Task: estimate the PBE+D3(BJ) result for a two-dimensional structure of rhombohedral molybdenum disulfide (5 layers thick) (remark: doubtful).
Answer: EA 4.54 eV
When MoS2 (P63/mmc) is measured, the electron affinity is 4 eV.

Q: What does DFT (LDA) give for the zinc blende SiGe (110) surface (hydrogen-terminated film, 4.0 Å thick)?
A: The ionization potential (IP) is 4.83 eV.

Task: estimate the DFT (PBE) result for the rhombohedral Al₂PAs (11-20) surface (#160) (film thickness 5.9 Å).
Answer: specific surface energy 0.86 J m⁻²

Task: estimate the DFT (PBEsol) result for the rhombohedral Pb₂SSe (11-20) surface (#166) (film thickness 4.2 Å).
Answer: ionization potential (IP) 4.83 eV

Q: What does DFT (r2SCAN) give for tin incorporated on the antimony sublattice (Sn_Sb) (next to 3 B and 1 Ga) in rhombohedral GaBSb₂ (#160) (on 1 of 14 sublattice sites) (remark: doubtful: it includes the strain energy of another functional's geometry)?
A: The energy of substitution is -0.02 eV.

Q: What does r2SCAN+D3(BJ) give for iodine incorporated on the sulfur sublattice (I_S) in a sheet of In₆TeSe₃S₂ (on 1 of 6 sublattice sites) (remark: doubtful: it includes the strain energy of another functional's geometry)?
A: The energy of substitution is 1.45 eV.

Q: What does DFT (r2SCAN) give for the AlB2-type yttrium diboride (11-20) surface (film thickness 11.5 Å)?
A: The work function φ is 2.94 eV.

Task: estimate the DFT (r2SCAN) result for fluorine incorporated on the oxygen sublattice (F_O) (site 1 of 3) in orthorhombic Sn₃GeO₈ (#71) (on 1 of 16 sublattice sites).
Answer: energy of substitution 0.37 eV

Q: What does DFT (r2SCAN) give for hexagonal MgGdGa (#189)?
A: The density of states within about 0.4 eV of the Fermi energy is 0.338 states/eV per atom, the spin polarisation near the Fermi level is 20.01 % and the maximum local spin moment is 7.086 μB.

Q: What does WC give for the orthorhombic HfTiSi₂ (010) surface (#26) (film thickness 15.4 Å)?
A: The computed band-gap energy is 0.00 eV.

Task: estimate the DFT (PBE) result for the wurtzite cadmium telluride (11-20) surface (#186) (film thickness 14.0 Å).
Answer: ionization potential (IP) 5.35 eV
Experiment gives CdTe (F-43m) an ionisation energy of 5.7 eV.

Task: estimate the SevenNet-l3i5 (machine-learned potential) result for Ge2SnSi3N8 (C2).
Answer: bulk modulus K 204 GPa

Q: What does rSCAN give for a (001)-oriented film of NbC (niobium carbide) (approximately 11 Å thick)?
A: The work function φ is 3.74 eV.

Task: estimate the DFT (PBEsol) result for LiSbTe2 (P-3m1).
Answer: ΔH_f -0.44 eV atom⁻¹

Q: What does DFT (PBEsol) give for the hexagonal-diamond germanium (11-20) surface (#194) (hydrogen-terminated film, 8.1 Å thick) (remark: doubtful: it includes the strain energy of another functional's geometry)?
A: The surface energy referenced to the bulk and molecular H₂ is 0.322 J m⁻².

Q: What does DFT (PBE) give for a neutral Sr vacancy in Li4Sr (P63/mmc) (30-atom cell)?
A: The average outward relaxation of the first-neighbor shell around the defect is -0.002 angstrom and the maximum atomic displacement in the host lattice is 0.076 angstrom.

Q: What does DFT (LDA) give for tetragonal Fe₂AsCl (#99) (remark: doubtful: it includes the strain energy of another functional's geometry)?
A: The ΔH_f is -0.10 eV atom⁻¹.

Task: estimate the PW91 result for the rhombohedral Ga₅PAs₂Sb₂ (11-20) surface (#160) (film thickness 8.2 Å).
Answer: ionization potential (IP) 4.83 eV

Q: What does DFT (PBEsol) give for N substituting for O (next to 1 Cd and 3 Mg) in MgCdZnO3 (P1) (1 in 12) (remark: doubtful)?
A: The maximum local spin moment is 0.425 μB.

Task: estimate the hybrid DFT (HSE06) result for a sheet of BeCl2 (P-3m1) (1 layer).
Answer: computed band-gap energy 7.34 eV

Task: estimate the DFT (PBE) result for trigonal TaNbVN₃ (#156).
Answer: cell length a 2.901 angstrom and unit-cell parameter c 8.431 angstrom

Q: What does HSE06@PBE give for the (100) surface of HfO2 (P42/nmc) (8.9 Å film)?
A: The ionization potential (IP) is 6.24 eV.

Task: estimate the optB88-vdW result for the trigonal HfZrTiN₃ (11-20) surface (#156) (film thickness 7.8 Å) (remark: doubtful: it includes the strain energy of another functional's geometry).
Answer: specific surface energy 2.96 J m⁻²

Q: What does DFT (LDA) give for the B2 MgAu (110) surface (#221) (film thickness 11.5 Å)?
A: The work function φ is 4.37 eV.